[GGA-PBEsol] NiCu2 (space group Immm), (010) surface, 8.8 Å film: γ_surf = 2.12 J/m²
[PET-OMAD-S (machine-learned potential)] hexagonal MoP(112̄0) surface (space group P6̄m2), 4.8 Å thick film: γ_surf = 2.49 J/m²
[MEAM (force field)] tetragonal FeMn(101) surface (space group P4/mmm), 15.8 Å thick film: γ_surf = 1.65 J/m²
[r2SCAN meta-GGA] rhombohedral Ge₃C(112̄0) surface (space group R3m), 7.2 Å thick film (remark: doubtful: it includes the strain energy of another functional's geometry): γ_surf = 0.75 J/m²
[GGA-PBEsol] orthorhombic ordered W₀.₅Mo₀.₅Si₂(010) surface (space group Cmmm), 11.7 Å thick film: γ_surf = 2.72 J/m²
[r2SCAN+D4] wurtzite CdS(101̄0) surface, 7.1 Å thick film: γ_surf = 0.50 J/m²
[MACE-MPA-0 (machine-learned potential)] monoclinic ordered Hf₀.₅Zr₀.₅O₂(001) surface (space group P2₁), 15.6 Å thick film: γ_surf = 2.04 J/m²
[GGA-PBE] β-WP₂(010) surface, 11.1 Å thick film (remark: doubtful: it includes the strain energy of another functional's geometry): γ_surf = 1.42 J/m²
[GGA-PBE] Sr2TiSnO6 (space group I4/m), (100) surface, 5.7 Å film: γ_surf = 0.80 J/m²
[GGA-PBEsol] ZrTiN2 (space group P4/mmm), (110) surface, 11.1 Å film (remark: doubtful: it includes the strain energy of another functional's geometry): γ_surf = 1.47 J/m²
[PBEsol+D3(BJ)] trigonal Mg₆S₃Te₂Se(101̄0) surface (space group P31m), 6.4 Å thick film (remark: doubtful: it includes the strain energy of another functional's geometry): γ_surf = 0.62 J/m²
[PET-OMat-S (machine-learned potential)] cubic BN(110) surface (space group F4̄3m), 16.7 Å thick film: γ_surf = 2.79 J/m²
[CHGNet 0.3.0 (machine-learned potential)] tetragonal TiVO₄(100) surface (space group I4̄m2), 5.6 Å thick film: γ_surf = 0.41 J/m²
[GGA-PBEsol] hexagonal MnBi(112̄0) surface (space group P6₃/mmc), 4.2 Å thick film: γ_surf = 0.76 J/m²
[PET-OMAD-S+D3(BJ) (machine-learned potential)] trigonal MgZn₂S₂Se(112̄0) surface (space group P3m1), 7.8 Å thick film: γ_surf = 0.73 J/m²
[GGA-PBEsol] orthorhombic InSb(010) surface (space group Pmmn), 11.7 Å thick film (remark: doubtful: it includes the strain energy of another functional's geometry): γ_surf = 0.41 J/m²